At the r2SCAN+rVV10 level, the band of the bend of OH bonded to Si (one mode per cell) at the reacting site after the step O-HfCl(OH)2* + H2O → O-Hf(OH)3* + HCl (earlier: HfCl4 binds at O-H and loses Cl as HCl, then H2O replaces the grafted group's Cl with OH, releasing HCl (twice)) on α-cristobalite SiO<sub>2</sub>(101) surface with 4.9 single silanol groups per nm² (1.6 nm² surface cell) (remark: such values missed their lab check in r2SCAN+rVV10; the product may have lower forms) shows a harmonic wavenumber of 1089 cm-1 and a harmonic wavenumber with deuterium substituted for hydrogen of 809 cm-1.
At the HSE06 at r2SCAN's lattice level, a titanium–nitrogen defect pair (Ti<sub>In</sub>–N<sub>O</sub>) in bixbyite In<sub>2</sub>O<sub>3</sub> (charge 0, C1 symmetry, local vibrational mode: the 2nd highest of 3, mostly of atoms other than the defect's N, in a phonon gap) (remark: its lab check passed, but had no case like this; the structure may be metastable in r2SCAN) shows a harmonic wavenumber of 271 cm-1.
According to rev-vdW-DF2, the band of the antisymmetric deformation of CH3 bonded to N (mixed with the umbrella of CH3 bonded to N; the lower in wavenumber of 2 such; one mode per cell) at the reacting site after the step SiMe3(NMe2) → SiMe3* + NMe2* on bare (-111) surface of monoclinic ZrO<sub>2</sub> (1.3 nm² surface cell) (remark: such values missed their lab check in r2SCAN+rVV10; the product may have lower forms) has a harmonic wavenumber of 1428 cm-1.
According to PBEsol, the band of the up-and-down vibration of H bonded to three Ru (2 modes per cell) at the reacting site after the step H2 → H* + H* (H2 dissociates at a bond to H) on p(2×2)-O on Ru(0001) at a quarter monolayer in hcp hollows (1.0 nm² surface cell) (remark: such values missed their lab check in r2SCAN+rVV10; the product may have lower forms) has a mean harmonic wavenumber weighted by IR intensity of 1178 cm-1.